Computed values

## SnZn4Se5 (space group Imm2), +0.5% equibiaxial strain in (001)
r2SCAN results
energy relative to the unstrained cell: 0.208 meV/atom
mean in-plane stress, positive in tension: 0.262 GPa

## ordered InAs0.8Sb0.2 (space group I-4m2), under uniaxial strain of +2.4% in the [001] direction, other dimensions fixed
PBEsol results
energy relative to the unstrained cell: 3.835 meV/atom
uniaxial stress, positive in tension: 1.724 GPa

## ordered PtS0.5Se0.5 (space group P-4m2), under uniaxial strain of -3% in the [110] direction, other dimensions fixed
PET-OMAD-S (machine-learned potential) results
energy relative to the unstrained cell: 6.426 meV/atom
uniaxial stress, positive in tension: -3.562 GPa

## BiO2 (space group C2/c), uniaxial [001] strain of +3%
LDA results
energy relative to the unstrained cell: 4.516 meV/atom
uniaxial stress, positive in tension: 3.408 GPa

## BiSBr (space group P21/m), +0.8% equibiaxial strain in (100)
MACE-MPA-0+D3(BJ) (machine-learned potential) results
energy relative to the unstrained cell: 0.572 meV/atom
mean in-plane stress, positive in tension: 0.372 GPa

## LiScC (space group F-43m), uniaxial [111] strain of +1%
LDA results
energy relative to the unstrained cell: 0.468 meV/atom
uniaxial stress, positive in tension: 1.306 GPa

## ordered HgTeSe1.5S0.5 (space group Cm), +1.5% equibiaxial strain in (001)
rVV10 results
energy relative to the unstrained cell: 3.436 meV/atom
mean in-plane stress, positive in tension: 1.264 GPa

## AgSc2AsSe2 (space group I-4m2), uniaxial [100] strain of +3%
optB86b-vdW results
energy relative to the unstrained cell: 1.523 meV/atom
uniaxial stress, positive in tension: 0.555 GPa

## Cs2HfCl4Br2 (space group C2/m), +2% equibiaxial strain in (100)
vdW-DF3-opt1 results
energy relative to the unstrained cell: 2.394 meV/atom
mean in-plane stress, positive in tension: 0.610 GPa

## TaNbBi2 (space group Pmm2), +1% biaxial strain in the (010) plane
PET-MAD-S 1.6 (machine-learned potential) results
energy relative to the unstrained cell: 2.234 meV/atom
mean in-plane stress, positive in tension: 1.544 GPa

## SnB2TiS6 (space group R-3), -0.5% equibiaxial strain in (0001)
LDA results
energy relative to the unstrained cell: 0.394 meV/atom
mean in-plane stress, positive in tension: -0.581 GPa

## ordered GaP0.5As0.25Sb0.25 (space group P3m1), uniaxial [1-100] strain of +2%
PBEsol results
energy relative to the unstrained cell: 2.517 meV/atom
uniaxial stress, positive in tension: 1.988 GPa